| compound | case | method | remark | result |
|---|---|---|---|---|
| clean TiN(100) surface | reaction Ru(tmm)(CO)3 → Ru(tmm)(CO)2* + CO* (Ru(tmm)(CO)3 = tricarbonyl(trimethylenemethane)ruthenium) at a full inhibitor layer of acetone (bound by acetone → C3H5O* + ½ H2; 3.4 per nm²), at a gas pressure of 10 Pa, in a 1.78 nm² simulation cell | transition-state theory on r2SCAN+rVV10 | not checked against measurements; from a constrained structure, not a true saddle; its electronic state is in doubt; other bonds change too; the product can fall back, so it assumes a further step that takes 1 s; with estimated vibrations | log10 of the net rate per site in s⁻¹, ignoring competing reactions (150 °C) -19.6; log10 of the net rate per site in s⁻¹, ignoring competing reactions (250 °C) -18.4; log10 of the net rate per site in s⁻¹, ignoring competing reactions (350 °C) -17.6 |
| amorphous SiO2 with 4.1 OH per nm² | reaction Co(CO)3(NO) → Co(CO)2(NO)* + CO at a full inhibitor layer of (dimethylamino)trimethylsilane (bound by SiMe3(NMe2) + H* → SiC3H9* + C2H7N; 2.8 per nm²), 1.45 nm² cell, gas at 10 Pa | transition-state theory on rev-vdW-DF2//r2SCAN+rVV10 | not checked against measurements; one patch of a glass that a learned potential made; the slab has a lower form; with estimated vibrations | log10 of the net rate per site in s⁻¹, ignoring competing reactions (150 °C) -15.1; log10 of the net rate per site in s⁻¹, ignoring competing reactions (250 °C) -12.1; log10 of the net rate per site in s⁻¹, ignoring competing reactions (350 °C) -10.0 |
| Ru(0001) (clean surface) | reaction HfCp(NMe2)3 → Hf(C5H5)(NMe2)2* + NMe2* (HfCp(NMe2)3 = (cyclopentadienyl)tris(dimethylamido)hafnium) at a full inhibitor layer of 1-octanethiol (bound by OctSH → C8H17S* + ½ H2; 5.7 per nm²), less one molecule per cell,, at a gas pressure of 10 Pa, in a 1.57 nm² simulation cell | transition-state theory on optB88-vdW//r2SCAN+rVV10 | not checked against measurements; from a constrained structure, not a true saddle; the final products' energy is unknown; the inhibitors move aside, over an unknown barrier; the reference layer relaxed to a lower form; with estimated vibrations | log10 of the net rate per site in s⁻¹, ignoring competing reactions (150 °C) -67.1; log10 of the net rate per site in s⁻¹, ignoring competing reactions (250 °C) -55.6; log10 of the net rate per site in s⁻¹, ignoring competing reactions (350 °C) -47.8 |
| W(110) (clean surface) | reaction [C4H9S]* + Mo(C6H6)2 → [C4H9S]Mo(C6H6)* + C6H6 at a full inhibitor layer of butanethiol (bound by BuSH → C4H9S* + ½ H2; 6.1 per nm²), less one molecule per cell,, at a gas pressure of 10 Pa, in a 1.48 nm² simulation cell | transition-state theory on rev-vdW-DF2//r2SCAN+rVV10 | not checked against measurements; a spectator ligand has slipped on or left its metal; a structure isn't fully relaxed; from a constrained structure, not a true saddle; the reference layer relaxed to a lower form; the separated products may be too high; the top is only an upper limit; the top may be a constrained point on the way into the layer; with estimated vibrations | log10 of the net rate per site in s⁻¹, ignoring competing reactions (150 °C) -39.9; log10 of the net rate per site in s⁻¹, ignoring competing reactions (250 °C) -32.5; log10 of the net rate per site in s⁻¹, ignoring competing reactions (350 °C) -27.3 |
| bare W2N(001) isostructural with tetragonal β-Mo2N | reaction MoO2Cl2 → MoO2Cl* + Cl* at a full inhibitor layer of (dimethylamino)trimethylsilane (bound by SiMe3(NMe2) → SiC5H14N* + ½ H2; 2.0 per nm²), less one molecule per cell,, at a gas pressure of 10 Pa, in a 1.46 nm² simulation cell | transition-state theory on rev-vdW-DF2//r2SCAN+rVV10 | not checked against measurements; its electronic state is in doubt; the product can fall back, so it assumes a further step that takes 1 s; the slab has a lower form; with estimated vibrations | log10 of the net rate per site in s⁻¹, ignoring competing reactions (250 °C) 1.8; log10 of the net rate per site in s⁻¹, ignoring competing reactions (400 °C) 1.6; log10 of the net rate per site in s⁻¹, ignoring competing reactions (550 °C) 1.5 |
| a-HfO2 with a surface OH coverage of 6.7 per nm² | reaction [C4H9S]* + InMe3 → Me* + [C4H9S]InMe2 (InMe3 = trimethylindium) at a full inhibitor layer of butanethiol (bound by BuSH + OH* → C4H9S* + H2O; 3.3 per nm²), less one molecule per cell,, at a gas pressure of 10 Pa, in a 1.19 nm² simulation cell | transition-state theory on rev-vdW-DF2//r2SCAN+rVV10 | not checked against measurements; no saddle was found; one patch of a glass that a learned potential made; the products lie above the transition state; with estimated vibrations | log10 of the net rate per site in s⁻¹, ignoring competing reactions (150 °C) -13.5; log10 of the net rate per site in s⁻¹, ignoring competing reactions (250 °C) -9.8; log10 of the net rate per site in s⁻¹, ignoring competing reactions (350 °C) -7.3 |
| Si0.5Ge0.5(100) with OH on each dimer's Si and H on its Ge, on alternate sides of the row | reaction O-H* + MoF6 → O-MoF5* + HF, at a gas pressure of 10 Pa, in a 1.22 nm² simulation cell | transition-state theory on r2SCAN+rVV10 | this method missed its lab check on sticking probabilities; an electron probably moves on adsorption; one random arrangement of the alloy | log10 of the net rate per site in s⁻¹, ignoring competing reactions (150 °C) 4.2; log10 of the net rate per site in s⁻¹, ignoring competing reactions (250 °C) 3.8; log10 of the net rate per site in s⁻¹, ignoring competing reactions (350 °C) 3.2; log10 of the net rate per site in s⁻¹, ignoring competing reactions (450 °C) 2.7 |
| bare cubic TaN(100), distorted | reaction MoO2Cl2 → MoO2Cl* + Cl* at a full inhibitor layer of pyridine (bound by pyridine → C5H4N* + ½ H2; 5.2 per nm²), less one molecule per cell,, at a gas pressure of 10 Pa, in a 1.54 nm² simulation cell | transition-state theory on r2SCAN+rVV10 | not checked against measurements; a lower path may exist; from a constrained structure, not a true saddle; the ideal slab's distortion is peculiar to this cell; the product can fall back, so it assumes a further step that takes 1 s; the top may be a constrained point on the way into the layer; with estimated vibrations | log10 of the net rate per site in s⁻¹, ignoring competing reactions (250 °C) -10.0; log10 of the net rate per site in s⁻¹, ignoring competing reactions (400 °C) -4.3; log10 of the net rate per site in s⁻¹, ignoring competing reactions (550 °C) -1.5 |
| a-Si3N4 with 4.3 NH2/nm² and 4.3 NH/nm² | reaction N-H* + NiCp2 → N-Ni(C5H5)* + CpH (NiCp2 = bis(cyclopentadienyl)nickel), at a gas pressure of 10 Pa, in a 1.16 nm² simulation cell | transition-state theory on rev-vdW-DF2//r2SCAN+rVV10 | this method missed its lab check on sticking probabilities; a lower path may exist; a spin crossing wasn't calculated; its edge-sharing tetrahedra may be unusually reactive; one patch of a glass that a learned potential made; the slab has a lower form | log10 of the net rate per site in s⁻¹, ignoring competing reactions (150 °C) -8.1; log10 of the net rate per site in s⁻¹, ignoring competing reactions (250 °C) -7.0; log10 of the net rate per site in s⁻¹, ignoring competing reactions (350 °C) -6.2; log10 of the net rate per site in s⁻¹, ignoring competing reactions (450 °C) -5.6 |
| germanium (100) surface, 2×1 dimer reconstruction, with one hydrogen atom on each dimer atom | reaction MoOCl4 → MoOCl3* + Cl*, at a gas pressure of 10 Pa, in a 1.28 nm² simulation cell | transition-state theory on optB88-vdW//r2SCAN+rVV10 | r2SCAN+rVV10 missed its lab check on sticking probabilities; an electron probably moves on adsorption; the product can fall back, so it assumes a further step that takes 1 s; the saddle may be that of another motion; with estimated vibrations | log10 of the net rate per site in s⁻¹, ignoring competing reactions (150 °C) -10.9; log10 of the net rate per site in s⁻¹, ignoring competing reactions (250 °C) -11.0; log10 of the net rate per site in s⁻¹, ignoring competing reactions (350 °C) -11.3; log10 of the net rate per site in s⁻¹, ignoring competing reactions (450 °C) -11.5 |
| a-Ta2O5 with a surface OH coverage of 4.7 per nm² | reaction O-H* + MoCl5 → O-MoCl4* + HCl at a full inhibitor layer of trimethoxy(propyl)silane (bound by Si(nPr)(OMe)3 + H* → SiC5H13O2* + CH4O; 1.6 per nm²), less one molecule per cell,, at a gas pressure of 10 Pa, in a 1.27 nm² simulation cell | transition-state theory on rev-vdW-DF2//r2SCAN+rVV10 | not checked against measurements; one patch of a glass that a learned potential made; the slab has a lower form; with estimated vibrations | log10 of the net rate per site in s⁻¹, ignoring competing reactions (250 °C) 4.1; log10 of the net rate per site in s⁻¹, ignoring competing reactions (400 °C) 4.1; log10 of the net rate per site in s⁻¹, ignoring competing reactions (550 °C) 3.8 |
| hydroxylated rutile SnO2(110), with 4.7 terminal OH and 4.7 bridging OH per nm² | reaction O-H* + Hf(NMe2)4 → O-Hf(NMe2)3* + HNMe2 (Hf(NMe2)4 = tetrakis(dimethylamido)hafnium) at a full inhibitor layer of (dimethylamino)trimethylsilane (bound by SiMe3(NMe2) + H* → SiC3H9* + C2H7N; 2.3 per nm²), 1.29 nm² cell, gas at 10 Pa | transition-state theory on r2SCAN+rVV10 | not checked against measurements; a product has no bond to the surface, and might desorb; a surface atom is drawn up, over an unknown barrier; from a constrained structure, not a true saddle; may be too low, as electrons probably enter the slab's coarsely sampled conduction band; sensitive to the slab's thickness; with estimated vibrations | log10 of the net rate per site in s⁻¹, ignoring competing reactions (250 °C) -21.9; log10 of the net rate per site in s⁻¹, ignoring competing reactions (350 °C) -19.2 |
| amorphous TiO2 with 4.1 OH per nm² after the reaction O-H* + Ru(EtCp)(NC4H4) → O-Ru(EtCp)* + pyrrole | reaction Ru(EtCp)* + H2 → RuH* + EtCpH, at a gas pressure of 10 Pa, in a 1.46 nm² simulation cell | transition-state theory on rev-vdW-DF2//r2SCAN+rVV10 | not checked against measurements; from a constrained structure, not a true saddle; one patch of a glass that a learned potential made; with estimated vibrations | log10 of the net rate per site in s⁻¹, ignoring competing reactions (150 °C) -13.5; log10 of the net rate per site in s⁻¹, ignoring competing reactions (250 °C) -10.0; log10 of the net rate per site in s⁻¹, ignoring competing reactions (350 °C) -7.7; log10 of the net rate per site in s⁻¹, ignoring competing reactions (450 °C) -6.1 |
| amorphous MoO3 with an OH density of 4.1 nm⁻², as a model of native Mo oxide | reaction BuPO3H2* → BuPO3H2 at a full inhibitor layer of butylphosphonic acid (bound by BuPO3H2 + OH* → PC4H10O3* + H2O; 3.4 per nm²), cell footprint 1.46 nm² | transition-state theory on optB88-vdW//r2SCAN+rVV10 | r2SCAN+rVV10 missed its lab check on layers' densities and losses; from a constrained structure, not a true saddle; one patch of a glass that a learned potential made; with estimated vibrations | log10 of the net rate per site in s⁻¹, ignoring competing reactions (150 °C) -7.8; log10 of the net rate per site in s⁻¹, ignoring competing reactions (250 °C) -2.3; log10 of the net rate per site in s⁻¹, ignoring competing reactions (350 °C) 1.4; log10 of the net rate per site in s⁻¹, ignoring competing reactions (450 °C) 3.7 |
| bare Rh(111) | reaction MoCl5 → MoCl4* + Cl* at a full inhibitor layer of (dimethylamino)trimethylsilane (bound by SiMe3(NMe2) → SiC5H14N* + ½ H2; 2.0 per nm²), 0.99 nm² cell, gas at 10 Pa | transition-state theory on rev-vdW-DF2//r2SCAN+rVV10 | not checked against measurements; an unconfirmed saddle; its electronic state is in doubt; r2SCAN+rVV10's magnetism here may be an artefact; the inhibitors move aside, over an unknown barrier; the product can fall back, so it assumes a further step that takes 1 s; with estimated vibrations | log10 of the net rate per site in s⁻¹, ignoring competing reactions (250 °C) -3.6; log10 of the net rate per site in s⁻¹, ignoring competing reactions (400 °C) -2.7; log10 of the net rate per site in s⁻¹, ignoring competing reactions (550 °C) -2.1 |
| wurtzite CoO(0001) with 5.7 bridging OH per nm² (a model of native cobalt oxide) | reaction C3H9OSi* + H2 → C3H10OSi + H* at a full inhibitor layer of (dimethylamino)trimethylsilane (bound by SiMe3(NMe2) + H* → SiC3H9* + C2H7N; 2.8 per nm²), at a gas pressure of 10 Pa, in a 1.40 nm² simulation cell | transition-state theory on r2SCAN+rVV10 | this method missed its lab check on layers' densities and losses | log10 of the net rate per site in s⁻¹, ignoring competing reactions (150 °C) -11.5; log10 of the net rate per site in s⁻¹, ignoring competing reactions (250 °C) -7.7; log10 of the net rate per site in s⁻¹, ignoring competing reactions (350 °C) -5.1; log10 of the net rate per site in s⁻¹, ignoring competing reactions (450 °C) -3.2 |